{"compound": "monoclinic La4BiTe2Se", "space_group": "P2/m, No. 10", "method": "r2SCAN+rVV10", "unscreened plasma energy of the conduction electrons [eV]": 3.16, "minimum unscreened ħω_p over polarizations [eV]": 2.81, "ħω of the lowest plasmon [eV]": 10.70, "solar-weighted absorptance of an optically thick sample [%]": 59, "daylight transmission at 10 nm thickness [%]": 58, "energy width ΔE of the hyperbolic window [eV]": 0.00}
{"compound": "tetragonal Ni9Ga2As", "space_group": "P4/mmm, No. 123", "method": "r2SCAN", "Ni 3d contribution to N(EF) in states per eV per Ni atom": 0.57, "Ga 4s contribution to N(EF) in states per eV per Ga atom": 0.047, "Ga 4p contribution to N(EF) in states per eV per Ga atom": 0.083, "As 4s contribution to N(EF) in states per eV per As atom": 0.006, "As 4p contribution to N(EF) in states per eV per As atom": 0.11}
{"compound": "tetragonal FeNiGa2", "space_group": "P4/mmm, No. 123", "method": "r2SCAN", "shortest Fe–Ga bond length [angstrom]": 2.51, "shortest Ni–Ga bond length [angstrom]": 2.51}
{"compound": "monoclinic TlCd3Cl7", "space_group": "C2/m, No. 12", "method": "r2SCAN + spin-orbit coupling", "electronic band gap at the r2SCAN+SOC level [eV]": 3.20}